Relaxed structures from a DFT study of these cases:
- interstitial Cl in W2C (P-31m)
- a neutral C vacancy in W2C (P-31m); the lowest of the inequivalent C sites
- Cl trapped at a vacancy of C in W2C (P-31m); the lowest of the inequivalent C sites
- a neutral W vacancy in W2C (P-31m)
- Cl trapped at a vacancy of W in W2C (P-31m)
- Cl migration by the interstitial mechanism in W2C (P-31m)

They can include metastable forms, forms that only their symmetry keeps from distorting, and reference structures, such as a clean host or a free molecule. Many lattices were held, and may come from another functional. Learned potentials proposed many of the starting structures, and made any amorphous part.

A supercell (36 C, 1 Cl and 72 W atoms), relaxed in r2SCAN:
109
Lattice="-10.4679 0 -4.7484 -5.234 9.0655 4.7484 5.234 9.0655 -4.7484" pbc="T T T"
C -5.234 6.117 -7.122
C -7.787 7.592 -7.122
C -2.681 7.592 -7.122
Cl -5.233 9.065 -7.123
C -7.787 10.54 -7.122
C -2.68 10.54 -7.122
C -5.234 12.014 -7.122
W -6.962 6.073 -5.939
W -1.778 9.066 -5.939
W -6.962 12.059 -5.939
W -4.219 7.307 -5.649
W -7.264 9.066 -5.649
W -4.218 10.824 -5.649
C -7.851 4.533 -4.748
C -2.613 4.526 -4.721
C -10.476 9.066 -4.721
C 0 9.066 -4.748
C -7.851 13.599 -4.748
C -2.613 13.606 -4.721
C -5.234 9.066 -4.63
W -6.088 1.48 -3.56
W -8.74 2.993 -3.556
W -3.523 3.005 -3.595
W -11.376 4.533 -3.559
W -6.104 4.53 -3.579
W -0.841 4.554 -3.595
W -8.727 6.044 -3.579
W 1.763 6.013 -3.56
W -11.337 7.517 -3.595
W -0.87 7.551 -3.579
W 1.778 9.066 -3.556
W -11.337 10.615 -3.595
W -0.87 10.58 -3.579
W -8.727 12.087 -3.579
W 1.763 12.119 -3.559
W -11.377 13.599 -3.559
W -6.104 13.602 -3.579
W -0.841 13.577 -3.595
W -8.74 15.138 -3.556
W -3.524 15.126 -3.595
W -6.088 16.652 -3.56
W -3.463 5.999 -3.522
W -6.114 7.542 -3.501
W -8.774 9.066 -3.523
W -3.474 9.066 -3.501
W -6.113 10.589 -3.501
W -3.463 12.132 -3.523
C -5.238 3.019 -2.374
C -10.468 6.039 -2.374
C 0.005 6.046 -2.374
C -10.468 12.092 -2.374
C 0.004 12.085 -2.374
C -5.238 15.112 -2.374
C -5.24 6.017 -2.343
C -7.871 7.536 -2.343
C -2.59 7.547 -2.343
C -7.871 10.596 -2.343
C -2.59 10.585 -2.343
C -5.24 12.115 -2.343
W -4.363 1.515 -1.168
W -6.997 3.054 -1.189
W -1.77 3.066 -1.225
W -9.559 4.533 -1.189
W -4.393 4.511 -1.153
W 0.87 4.536 -1.168
W -12.208 6.045 -1.168
W -6.978 6.045 -1.151
W -1.71 6.06 -1.153
W -9.598 7.517 -1.153
W -4.367 7.564 -1.174
W 0.854 7.586 -1.189
W -12.161 9.066 -1.225
W -6.967 9.066 -1.174
W -1.745 9.066 -1.151
W 0.854 10.545 -1.189
W -9.598 10.614 -1.153
W -4.367 10.567 -1.174
W -12.208 12.086 -1.168
W -6.978 12.087 -1.151
W -1.71 12.071 -1.153
W -9.559 13.598 -1.188
W -4.393 13.62 -1.153
W 0.869 13.595 -1.168
W -6.997 15.078 -1.189
W -1.77 15.065 -1.225
W -4.363 16.616 -1.168
C -2.621 4.54 -0.027
C -10.46 9.066 -0.027
C -5.234 9.066 0
C -2.621 13.591 -0.027
W -1.015 1.759 0.902
W -13.67 9.066 0.901
W -1.015 16.372 0.901
W -3.49 6.045 1.151
W -6.101 7.565 1.175
W -8.722 9.066 1.152
W -3.501 9.066 1.175
W -6.101 10.567 1.175
W -3.49 12.087 1.152
C -5.227 6.017 2.343
C -7.878 7.547 2.344
C -2.597 7.535 2.343
C -7.878 10.584 2.344
C -2.597 10.596 2.344
C -5.227 12.115 2.344
W -4.354 7.542 3.502
W -6.994 9.066 3.502
W -4.354 10.59 3.502
C -5.234 9.066 4.63

A supercell (35 C, 1 Cl and 72 W atoms), relaxed in r2SCAN:
108
Lattice="-10.4679 0 -4.7484 -5.234 9.0655 4.7484 5.234 9.0655 -4.7484" pbc="T T T"
Cl -5.235 9.065 -7.594
C -5.236 6.096 -7.123
C -7.806 7.58 -7.123
C -2.663 7.581 -7.123
C -7.806 10.55 -7.123
C -2.663 10.549 -7.123
C -5.236 12.034 -7.123
W -6.977 6.048 -5.932
W -1.751 9.065 -5.931
W -6.977 12.082 -5.931
W -4.259 7.374 -5.708
W -7.187 9.065 -5.708
W -4.259 10.755 -5.708
C -5.235 9.065 -4.773
C -7.859 4.52 -4.749
C -2.618 4.532 -4.735
C -10.469 9.065 -4.735
C 0.012 9.065 -4.749
C -7.858 13.609 -4.749
C -2.618 13.598 -4.735
W -8.739 2.995 -3.561
W -3.508 3.003 -3.607
W -6.098 4.531 -3.582
W -0.848 4.538 -3.607
W -8.73 6.05 -3.582
W -3.483 6.031 -3.576
W -11.348 7.529 -3.607
W -0.876 7.546 -3.582
W -8.738 9.065 -3.576
W 1.774 9.065 -3.561
W -11.348 10.6 -3.607
W -0.876 10.584 -3.582
W -8.729 12.08 -3.582
W -3.483 12.098 -3.576
W -6.098 13.599 -3.582
W -0.848 13.591 -3.607
W -8.74 15.135 -3.561
W -3.508 15.127 -3.607
W -6.045 1.479 -3.548
W -11.399 4.571 -3.548
W 1.739 5.973 -3.548
W -6.1 7.566 -3.526
W -3.504 9.065 -3.526
W -6.1 10.564 -3.526
W 1.74 12.156 -3.548
W -11.399 13.559 -3.548
W -6.044 16.651 -3.548
C -5.218 3.033 -2.37
C -5.24 6.031 -2.368
C -0.019 6.034 -2.369
C -10.467 6.063 -2.37
C -7.859 7.544 -2.368
C -2.605 7.553 -2.368
C -7.859 10.586 -2.368
C -2.605 10.577 -2.368
C -10.467 12.066 -2.369
C -5.24 12.098 -2.368
C -0.019 12.095 -2.37
C -5.218 15.097 -2.37
W -4.344 1.518 -1.164
W -6.995 3.056 -1.204
W -1.784 3.088 -1.233
W -9.558 4.536 -1.205
W -4.406 4.532 -1.152
W 0.856 4.52 -1.164
W -6.983 6.037 -1.18
W -12.216 6.063 -1.164
W -1.724 6.08 -1.152
W -9.575 7.517 -1.152
W -4.372 7.571 -1.187
W 0.849 7.585 -1.205
W -12.137 9.065 -1.233
W -6.959 9.065 -1.187
W -1.739 9.065 -1.18
W 0.849 10.545 -1.204
W -9.575 10.613 -1.152
W -4.372 10.558 -1.187
W -1.724 12.049 -1.152
W -12.216 12.067 -1.164
W -6.983 12.092 -1.18
W -9.558 13.593 -1.205
W -4.406 13.598 -1.152
W 0.856 13.61 -1.164
W -1.784 15.042 -1.233
W -6.995 15.073 -1.204
W -4.344 16.611 -1.164
C -2.642 4.575 -0.028
C -10.42 9.065 -0.028
C -5.235 9.065 0.003
C -2.642 13.555 -0.028
W -1.085 1.877 0.89
W -13.535 9.064 0.891
W -1.085 16.253 0.89
W -3.502 6.063 1.188
W -6.101 7.564 1.18
W -8.7 9.065 1.188
W -3.502 9.065 1.18
W -6.101 10.565 1.18
W -3.502 12.066 1.188
C -5.235 6.044 2.372
C -7.851 7.554 2.372
C -2.619 7.555 2.373
C -7.851 10.575 2.372
C -2.619 10.575 2.372
C -5.235 12.086 2.372
W -4.408 7.633 3.559
W -6.888 9.065 3.559
W -4.408 10.497 3.559

A supercell (36 C, 1 Cl and 71 W atoms), relaxed in r2SCAN:
108
Lattice="-10.4679 0 -4.7484 -5.234 9.0655 4.7484 5.234 9.0655 -4.7484" pbc="T T T"
C -5.219 9.07 -9.467
W -6.093 7.549 -8.321
W -3.481 9.058 -8.32
W -6.121 10.58 -8.321
C -5.238 6.033 -7.114
C -2.605 10.558 -7.107
W -6.99 6.063 -5.928
W -4.355 7.549 -5.914
W -1.799 9.02 -5.901
W -6.962 9.09 -5.929
W -4.369 10.559 -5.925
W -6.952 12.083 -5.897
Cl 1.091 10.951 -4.939
C -7.852 4.539 -4.758
C -7.848 13.6 -4.753
C -2.632 4.504 -4.713
C -0.107 8.878 -4.738
C -5.239 9.059 -4.739
C -2.618 13.612 -4.718
W -6.11 1.591 -3.588
W -8.71 3.036 -3.555
W -0.876 4.516 -3.577
W -11.31 4.561 -3.6
W -6.123 4.558 -3.585
W -8.715 6.049 -3.568
W -3.5 6.03 -3.577
W 1.735 6.051 -3.589
W -0.941 7.433 -3.565
W -11.338 7.556 -3.582
W -6.113 7.561 -3.568
W 1.663 8.986 -3.622
W -8.725 9.083 -3.585
W -3.475 9.059 -3.589
W -0.897 10.465 -3.622
W -11.322 10.582 -3.585
W -6.114 10.561 -3.562
W -8.721 12.089 -3.569
W -3.498 12.094 -3.573
W -11.347 13.582 -3.562
W -6.104 13.58 -3.578
W -0.86 13.587 -3.573
W -8.738 15.101 -3.578
W -3.497 15.112 -3.571
W -6.09 16.646 -3.566
W -3.505 2.991 -3.503
W 1.936 12.416 -3.326
C -10.464 3.023 -2.38
C -5.262 3.033 -2.359
C 0.014 6.016 -2.352
C -10.469 6.061 -2.359
C -5.25 6.055 -2.373
C -13.067 7.561 -2.359
C -7.867 7.57 -2.376
C -2.645 7.551 -2.352
C 2.62 7.553 -2.388
C -13.062 10.569 -2.376
C -7.852 10.576 -2.364
C -2.617 10.576 -2.389
C 2.603 10.564 -2.422
C -10.465 12.085 -2.364
C -5.238 12.077 -2.366
C -0.002 12.068 -2.422
C -5.249 15.087 -2.398
C -7.86 16.595 -2.398
C -2.637 16.62 -2.359
W -1.687 2.981 -1.2
W -7.023 3.071 -1.219
W -9.568 4.534 -1.188
W 0.895 4.521 -1.168
W -4.423 4.561 -1.2
W -7.003 6.056 -1.17
W -1.716 6.09 -1.155
W -9.601 7.574 -1.166
W -4.381 7.567 -1.168
W 0.892 7.553 -1.172
W -12.191 9.069 -1.166
W -6.987 9.061 -1.154
W -1.753 9.08 -1.172
W 0.854 10.541 -1.246
W -9.598 10.569 -1.168
W -4.337 10.575 -1.18
W -12.209 12.076 -1.154
W -6.985 12.098 -1.173
W -1.73 12.113 -1.181
W -9.581 13.597 -1.173
W -4.367 13.6 -1.166
W -7.001 15.067 -1.186
W -1.754 15.092 -1.177
W -4.371 16.549 -1.153
W -12.197 6.069 -1.143
W 0.857 13.618 -1.149
C -2.606 4.548 -0.121
C -10.447 9.099 0.049
C -5.226 9.066 -0.009
C 0.001 9.065 -0.007
C -2.618 13.589 0.009
W -3.477 6.083 1.148
W -6.098 7.572 1.194
W -8.65 9.101 1.16
W -3.486 9.074 1.181
W -6.074 10.573 1.163
W -3.478 12.083 1.181
C -5.233 6.046 2.369
C -7.824 10.557 2.389
C -5.214 12.078 2.375
W -6.911 9.05 3.53
W -4.372 7.578 3.561
W -4.337 10.56 3.579

A supercell (36 C, 1 Cl and 71 W atoms), relaxed in r2SCAN:
108
Lattice="-10.4679 0 -4.7484 -5.234 9.0655 4.7484 5.234 9.0655 -4.7484" pbc="T T T"
C -5.215 9.065 -9.456
W -6.088 7.532 -8.319
W -3.525 9.062 -8.266
W -6.13 10.592 -8.339
C -7.827 7.52 -7.102
C -2.606 10.571 -7.098
C 0.021 9.099 -6.933
W -6.979 6.039 -5.922
W -4.367 7.535 -5.91
W -1.748 9.033 -5.884
W -6.983 9.089 -5.941
W -4.378 10.585 -5.915
W -6.971 12.085 -5.923
Cl 0.946 10.701 -4.931
C -5.254 9.066 -4.762
C -7.851 13.595 -4.752
C -7.86 4.534 -4.741
C -2.634 4.501 -4.676
C -2.624 13.612 -4.707
W -8.712 3.023 -3.566
W -6.107 4.535 -3.579
W -0.858 4.532 -3.582
W -11.348 4.553 -3.589
W 1.756 6.027 -3.576
W -8.725 6.059 -3.585
W -3.494 6.054 -3.582
W -11.338 7.555 -3.584
W -6.109 7.561 -3.573
W -0.845 7.598 -3.634
W 1.696 8.93 -3.581
W -8.735 9.079 -3.591
W -3.507 9.066 -3.576
W -0.962 10.465 -3.581
W -11.321 10.572 -3.591
W -6.107 10.556 -3.554
W -8.727 12.078 -3.593
W -3.515 12.09 -3.571
W -11.355 13.586 -3.554
W -6.099 13.599 -3.583
W -0.844 13.585 -3.591
W -8.724 15.114 -3.583
W -6.109 16.612 -3.571
W -6.041 1.515 -3.496
W -3.491 3.015 -3.47
W -3.471 15.075 -3.517
W 1.881 12.32 -3.423
C -10.474 3.03 -2.391
C -10.463 6.064 -2.364
C -5.255 6.061 -2.382
C 0.006 6.057 -2.404
C -13.067 7.567 -2.364
C -7.864 7.566 -2.385
C -2.606 7.565 -2.404
C -13.066 10.569 -2.385
C -7.868 10.574 -2.37
C -2.656 10.578 -2.353
C 2.595 10.559 -2.416
C -10.458 12.07 -2.37
C -5.257 12.081 -2.364
C -0.002 12.058 -2.416
C -10.459 15.085 -2.364
C -5.254 15.096 -2.356
C -7.85 16.595 -2.356
C -2.584 1.502 -2.32
C -5.256 3.044 -2.319
C -2.625 16.625 -2.35
W -1.666 2.99 -1.185
W -7.051 3.084 -1.21
W -9.568 4.537 -1.187
W 0.88 4.54 -1.176
W -4.425 4.584 -1.185
W -12.217 6.034 -1.185
W -7.008 6.065 -1.161
W -1.726 6.073 -1.209
W 0.877 7.545 -1.18
W -4.356 7.564 -1.176
W -6.95 9.066 -1.193
W -1.753 9.063 -1.18
W -4.363 10.572 -1.173
W 0.863 10.558 -1.216
W -12.224 12.111 -1.192
W -7.01 12.1 -1.17
W -1.72 12.093 -1.193
W -9.566 13.576 -1.171
W -4.373 13.582 -1.161
W 0.869 13.602 -1.175
W -7.007 15.056 -1.169
W -1.726 15.098 -1.167
W -9.564 7.532 -1.148
W -12.245 9.079 -1.148
W -9.583 10.595 -1.143
W -4.386 16.599 -1.135
C -2.607 4.546 -0.124
C -10.467 9.065 -0.067
C -5.225 9.056 0.008
C -0.004 9.056 -0.012
C -2.604 13.58 -0.014
W -3.465 6.045 1.159
W -6.108 7.563 1.182
W -3.473 9.07 1.163
W -6.101 10.575 1.169
W -3.479 12.087 1.176
W -8.749 9.123 1.253
C -5.221 6.041 2.358
C -5.206 12.077 2.367
W -6.885 9.032 3.538
W -4.369 7.579 3.562
W -4.325 10.56 3.588
